First-principles data

RbK2AgO2 (space group Pnnm); DFT-r2SCAN; ΔEf: -1.05 eV/atom
C5H5O2N3 (space group P21/m); r²SCAN+rVV10; ΔEf: -0.12 eV/atom
AgAlSr2Zn6 (space group C2/m); DFT-r2SCAN; ΔEf: -0.19 eV/atom
AgF7Ru (space group P21/c); DFT-r2SCAN; ΔEf: -1.76 eV/atom
Nb7Ni6 (space group R-3m); DFT-r2SCAN; ΔEf: -0.21 eV/atom
BiHo2Li3Se6 (space group C2/m); DFT-r2SCAN; ΔEf: -1.58 eV/atom
La5Y (space group P4/mmm); DFT-r2SCAN; ΔEf: -0.01 eV/atom
Cu2Ni5Zn (space group I4/mmm); DFT-r2SCAN; ΔEf: -0.03 eV/atom
Cl4F2Rb2Rh (space group C2/m); r²SCAN+rVV10; ΔEf: -1.82 eV/atom
K3NaNp2O6 (space group C2/c); DFT-r2SCAN; ΔEf: -2.65 eV/atom
Mn4NbTi3 (space group Pmmm); DFT-r2SCAN; ΔEf: -0.09 eV/atom
Ru7W (space group P-6m2); DFT-r2SCAN; ΔEf: -0.04 eV/atom
Be2Cs2O5Rb4 (space group C2/m); DFT-r2SCAN; ΔEf: -1.76 eV/atom
C16H22N2O20P4Zn3 (space group P-1); r²SCAN+rVV10; ΔEf: -0.92 eV/atom
Ba3Hf2O7 (space group I4/mmm); DFT-r2SCAN; ΔEf: -3.52 eV/atom
Al7CuY2 (space group P4mm); DFT-r2SCAN; ΔEf: -0.38 eV/atom
CeHN2U (space group P4/nmm); DFT-r2SCAN; ΔEf: -1.39 eV/atom
Pt9CuAl2 (space group P4/mmm); DFT-r2SCAN; ΔEf: -0.51 eV/atom
Co9Hf2Sc (space group R-3m); DFT-r2SCAN; ΔEf: -0.19 eV/atom
Rb2S7SrU2 (space group I4/mmm); r²SCAN+rVV10; ΔEf: -1.71 eV/atom
C8H5F3OS (space group P21/c); r²SCAN+rVV10; ΔEf: -0.47 eV/atom
Au3Pt3Zr2 (space group R32); DFT-r2SCAN; ΔEf: -0.78 eV/atom
NbO(N2H6)F5·H2O (space group Pnma); r²SCAN+rVV10; ΔEf: -1.62 eV/atom
IrKO6Pu (space group C2/m); DFT-r2SCAN; ΔEf: -1.83 eV/atom